the gas-phase reaction SeH(NHtBu) → SeH + NHtBu was studied in a collision-limit estimate on CCSD(T)//PBE0-D3(BJ) (remark: not checked against measurements), where its log10 of the upper-bound first-order rate constant (s⁻¹) in the high-pressure limit at 200 °C equals -6.3, its log10 of the upper-bound first-order rate constant (s⁻¹) in the high-pressure limit at 300 °C equals -2.1 and its log10 of the upper-bound first-order rate constant (s⁻¹) in the high-pressure limit at 400 °C equals 0.9.
Within r2SCAN on r2SCAN+rVV10 geometries, an O atom (bonded to C, and to Mo of the surface) of intact adsorbed Mo(CO)6 on clean Mo(110) surface (coverage 0.89 per nm²) (remark: partly dissociated, with a bond stretched by over 18%) is found to have an atoms-in-molecules (AIM) charge on O in the ground state of -1.19 e, a Q_Bader of O (final state, incl. core-hole charge) of -0.78 e and a change in adsorbate Bader electron population from the ground state to the core-hole state (overestimates electron transfer) of 0.87.
Within r2SCAN on HSE06 geometries, Zn at the Ga position in hexagonal GaN (charge 0, spin 1/2, about Cs symmetry, nucleus: Ga with 4 N at 1.93 to 1.95 Å, 1.95 Å from the atom with the most spin) is found to have a ⁶⁹Ga nuclear quadrupole coupling eQV_zz/h of 4.90 MHz and a local spin population from Voronoi analysis of -0.003 electrons.
A Zn atom (neighbours O at 1.93, 1.95, 1.98 and 2.03 Å; H at 1.80 Å; nearest metal Ga at 2.74 Å; 1.8 Å from the defect) at interstitial H (charge 0; as H on metal; nearest metals Zn at 1.8 Å, Ga at 2.5 Å, Ga at 2.6 Å, Ga at 2.8 Å and Zn at 2.9 Å) in am-InGaZnO4 was studied in HSE06 on r2SCAN geometries (remark: a learned potential made the glass; the structure isn't a minimum in HSE06; this form is never the stable one in HSE06), where its Ns↑ − Ns↓ in the atom's PAW sphere equals -0.008 electrons, its p spin population ρp inside the atom's PAW sphere equals 0.005 electrons and its atomic d spin population ρd within the PAW radius equals 0.057 electrons.
the aqueous-phase F⁻ attack that cleaves the Si–N bond of the SiN_x model cluster Si(NH2)2F-NHSiH3 (4 further explicit waters, etchant at 1 mol/L, associative path) was studied in r2SCAN-D4/SMD//B3LYP-D4 (remark: this method missed its lab check; probably overstates the barrier, as another protonated group would leave first; ωB97M-V's Si-N barriers are far below those from measured etch rates), where its Δ‡G at 25 °C (greatest increase from the reactants or any preceding local minimum) equals 71.7 kJ/mol and its log10 of the Eyring rate constant per bond (s⁻¹) at 25 °C and 1 M etchant equals 0.2.
Within harmonic transition-state theory on optB88-vdW//rev-vdW-DF2, the reaction Cu(acac)2* → Cu(acac)* + acac* on Al-terminated θ-CuAl2(001) precovered with 21.9 Cu per nm² (1.83 nm² cell, acac: acetylacetonate) (remark: the same calculation in rev-vdW-DF2 missed its lab check on clean surfaces' barriers; the surface itself rearranges; the layer rearranges into a lower form than its reference; an adsorbed state may be short-lived; it may split as it lands; the barrier may be far too high, as the path may not begin at the reactant's lowest pose; counts from the reactant's rearranged layer; the layer is metastable; may be too fast, as any rise to the separated fragments isn't counted) is found to have a log10 of the rate constant of the forward reaction in s⁻¹ at 200 °C of 10.7, a log10 of the rate constant of the forward reaction in s⁻¹ at 300 °C of 11.2 and a log10 of the rate constant of the forward reaction in s⁻¹ at 400 °C of 11.5.
Within rev-vdW-DF2, adsorbed C atom on O-precovered Ru(0001), O precoverage 9.8 × 10¹⁴ cm⁻² (1.02 nm² cell) is found to have a Bader charge on the adsorbate (net) of -0.48 e, an adsorbate-induced work function change of 0.10 eV and a top harmonic vibrational frequency of the adsorbed species of 671 cm⁻¹.
A C atom (bonded to 3 H and Si; C-Si 1.87 Å; one of 5 alike) of intact adsorbed SiMe3(NHSiMe3) on dried amorphous SiO2 surface with strained, exposed Si and a free OH density of 1.4 nm⁻² (coverage 0.69 per nm²) was studied in r2SCAN ΔSCF on r2SCAN+rVV10 geometries (remark: not checked against measurements; one small patch, and a learned potential made the glass; the surface is metastable, as it has a lower form), where its core-level C 1s binding-energy shift (relative to C bonded to 3 H and Si in gaseous SiMe3(NHSiMe3)) equals 1.08 eV, its initial-state part of the C 1s shift (relative to C bonded to 3 H and Si in gaseous SiMe3(NHSiMe3)) equals 1.65 eV and its final-state (screening) part of the C 1s shift (relative to C bonded to 3 H and Si in gaseous SiMe3(NHSiMe3)) equals -0.57 eV.